1. MgPt2Ge (#63): r2SCAN Ge NQCC (absolute value) 28.0 MHz, highest ν_NQR(Ge) 4.48 MHz
2. Hf2TiAs3 (#164): r2SCAN Ti NQCC (absolute value) 6.05 MHz, highest ν_NQR(Ti) 1.20 MHz
3. Bi2NiZrO6 (#14): r²SCAN+U Ni NQCC (absolute value) 4.12 MHz, highest ν_NQR(Ni) 2.16 MHz, EFG tensor eigenvalue Vzz for Zr 1.71 ×10²¹ V/m², EFG asymmetry parameter η at the Zr site 0.85, Zr NQCC (absolute value) 7.27 MHz, highest ν_NQR(Zr) 1.97 MHz
4. KMnAlO4 (#10): r²SCAN+U Mn NQCC (absolute value) 25.1 MHz, highest ν_NQR(Mn) 7.06 MHz, EFG tensor eigenvalue Vzz for Al 1.04 ×10²¹ V/m², EFG asymmetry parameter η at the Al site 0.34, Al NQCC (absolute value) 3.70 MHz, highest ν_NQR(Al) 1.09 MHz
5. Ba2CuAl (#38): r2SCAN Al NQCC (absolute value) 7.56 MHz, highest ν_NQR(Al) 2.21 MHz
6. Cs2Ce2HfSe6 (#12): r²SCAN+rVV10 Hf NQCC (absolute value) 126 MHz, highest ν_NQR(Hf) 25.5 MHz
7. Ti4InN (Cmcm): r2SCAN N NQCC (absolute value) 1.01 MHz, highest ν_NQR(N) 0.776 MHz
8. Ti2CrGe2 (#127): r2SCAN Cr NQCC (absolute value) 5.29 MHz, highest ν_NQR(Cr) 2.64 MHz, EFG tensor eigenvalue Vzz for Ge 7.46 ×10²¹ V/m², EFG asymmetry parameter η at the Ge site 0.27, Ge NQCC (absolute value) 35.4 MHz, highest ν_NQR(Ge) 5.86 MHz